DFT results

Within r²SCAN+rVV10, the band of the O-H stretch of hydrogen-bonded OH bonded to Si (the lower in wavenumber of 2 such; 2 modes per cell) at the reacting site before the step O-H* + SiMe3(NMe2) → O-SiMe3* + HNMe2 on hydroxylated α-quartz SiO₂(0001) with 9.7 geminal Si–OH per nm² (1.4 nm² cell) (remark: such values missed their lab check in r2SCAN+rVV10) is found to have an ω_harm (lowest mode of the band) of 3420 cm^-1 and a harmonic frequency ω of the band's highest-frequency mode of 3434 cm^-1.